Simulation summary

Cd4Se3S (space group P-43m), neutral Cd vacancy, 32-atom cell | DFT-PBE | mean outward shift of the defect site's first shell of neighbours -0.143 Å | largest shift of a host atom 0.187 Å
Zr2N2O (space group P2_1/m, #11), neutral zirconium vacancy defect (4-fold site), 40-atom supercell | DFT-PBE | mean outward shift of the defect site's first shell of neighbours 0.100 Å | largest shift of a host atom 0.331 Å
8H-ZnS (space group P63mc), neutral S vacancy (site 1 of 4), 48-atom cell | DFT-r2SCAN | mean outward shift of the defect site's first shell of neighbours -0.267 Å | largest shift of a host atom 0.542 Å
Pt3Ni3Sb2 (space group P-4m2, #115), neutral platinum vacancy defect (next to 6 Ni, 2 Pt and 4 Sb), 32-atom supercell | DFT-PBEsol | mean outward shift of the defect site's first shell of neighbours -0.065 Å | largest shift of a host atom 0.513 Å